W on Hf's site in HfO2 in Pca21 (charge +1, spin 1/2, about C1 symmetry, nucleus: O with 1 W at 2.06 Å and 3 Hf at 2.16 to 2.30 Å, 2.06 Å from the atom with the most spin) was studied in PBEsol on HSE06 geometries (remark: the electron may be partly the host's own), where its ¹⁷O isotropic hyperfine coupling constant equals 1.60 MHz, its uniaxial hyperfine constant b of the oxygen-17 nucleus (A∥ = a + 2b) equals -4.59 MHz, its electric quadrupole interaction constant eQV_zz/h of O-17 equals -1.98 MHz and its local spin population from Voronoi analysis equals 0.042 electrons. A N–Ca defect pair (N_O–Ca_Zr) in m-zirconium dioxide (charge +2, spin 1/2, on the O site with 3 Zr at a mean 2.09 Å, about C1 symmetry, nucleus: O with 4 Zr at 2.11 to 2.29 Å, 2.56 Å from the atom with the most spin) was studied in r²SCAN on HSE06 geometries (remark: in a test radical the isotropic part was over 25% off the all-electron value), where its ¹⁷O isotropic hyperfine coupling constant equals -9.89 MHz and its uniaxial hyperfine constant b of the oxygen-17 nucleus (A∥ = a + 2b) equals -3.11 MHz. A Mg–C defect pair (Mg_Al–C_Al) in α-aluminum oxide in No. 167 (charge +1, spin 1/2, about C1 symmetry, nucleus: O with 4 Al at 1.84 to 1.98 Å, 2.61 Å from the atom with the most spin) was studied in r²SCAN on HSE06 geometries (remark: in a test radical the isotropic part was over 25% off the all-electron value), where its ¹⁷O isotropic hyperfine coupling constant equals -2.72 MHz and its uniaxial hyperfine constant b of the oxygen-17 nucleus (A∥ = a + 2b) equals -4.61 MHz. N on O's site next to P on Si's site in HfSiO4 in I41/amd (charge -1, spin 1/2, about C1 symmetry, nucleus: O with 1 Si at 1.61 Å and 2 Hf at 2.17 to 2.18 Å, 2.17 Å from the atom with the most spin) was studied in DD-PBE0 on HSE06 geometries (remark: this charge is never the stable one), where its ¹⁷O isotropic hyperfine coupling constant equals 7.76 MHz, its uniaxial hyperfine constant b of the oxygen-17 nucleus (A∥ = a + 2b) equals -1.67 MHz and its local spin population from Voronoi analysis equals 0.045 electrons. A Ta–F defect pair (Ta_Hf–F_O) in HZO (HfZrO₄) in No. 7 (polar orthorhombic phase, Hf and Zr in alternate (001) planes, charge -1, spin 1/2, on the O site with 2 Hf and 2 Zr at a mean 2.19 Å, about C1 symmetry, nucleus: O with 1 Ta at 2.09 Å, 2 Zr at 2.09 to 2.10 Å and 1 Hf at 2.48 Å, 2.09 Å from the atom with the most spin) was studied in r²SCAN on HSE06 geometries (remark: this charge is never the stable one; in a test radical the isotropic part was over 25% off the all-electron value), where its ¹⁷O isotropic hyperfine coupling constant equals -5.17 MHz and its uniaxial hyperfine constant b of the oxygen-17 nucleus (A∥ = a + 2b) equals -5.65 MHz. A Tc-on-Ti substitution (Tc_Ti) in tetragonal STO (charge -1, spin 1, about C2h symmetry, nucleus: O with 1 Ti at 1.93 Å, 1 Tc at 1.98 Å and 2 Sr at 2.68 to 2.69 Å, 1.98 Å from the atom with the most spin, mean of 2 alike) was studied in PBEsol on HSE06 geometries (remark: some of the distortion may be the host's own), where its ¹⁷O isotropic hyperfine coupling constant equals 1.50 MHz, its uniaxial hyperfine constant b of the oxygen-17 nucleus (A∥ = a + 2b) equals 3.42 MHz, its electric quadrupole interaction constant eQV_zz/h of O-17 equals -1.91 MHz and its local spin population from Voronoi analysis equals 0.106 electrons. Al on Ga's site next to Mg on Ga's site in beta-Ga2O3 in C2/m (charge 0, spin 1/2, on the Ga site with 6 O at a mean 2.00 Å and the Ga site with 6 O at a mean 2.00 Å, about C1 symmetry, nucleus: O with 2 Ga at 1.86 Å and 1 Al at 1.88 Å, 2.65 Å from the atom with the most spin) was studied in r²SCAN on HSE06 geometries (remark: in a test radical the isotropic part was over 25% off the all-electron value), where its ¹⁷O isotropic hyperfine coupling constant equals -12.1 MHz and its uniaxial hyperfine constant b of the oxygen-17 nucleus (A∥ = a + 2b) equals -12.2 MHz. A Ru-on-Ge substitution (Ru_Ge) in rutile germania in No. 136 (charge 0, spin 1, about D2h symmetry, nucleus: O with 3 Ge at 1.87 to 1.92 Å, 3.46 Å from the atom with the most spin, mean of 4 alike) was studied in r²SCAN on HSE06 geometries (remark: in a test radical the isotropic part was over 25% off the all-electron value), where its ¹⁷O isotropic hyperfine coupling constant equals -1.62 MHz and its uniaxial hyperfine constant b of the oxygen-17 nucleus (A∥ = a + 2b) equals -0.34 MHz.